First-principles data

trigonal MoK2F6 (P-3m1) by DFT-r2SCAN (remark: doubtful: the cells may be in different spin or electronic states, so their differences needn't come from the stated change) → index of refraction n for 193 nm light 1.938
C15 Cr2Ti, +2.4% uniaxial strain along [111] by PET-OMAD-S (machine-learned potential) → elastic strain energy 3.222 meV atom⁻¹, uniaxial stress σ (positive in tension) 3.531 GPa